crystal  symmetry  method  remark  result
B₆N₅P  P6̄2m, hexagonal  rSCAN  -  calculated band gap 1.49 eV
Suzuki phase Na₆CdCl₈  -  r2SCAN+D3(BJ)  doubtful  direction-averaged hole mass mh (harmonic mean) 2.123 m_e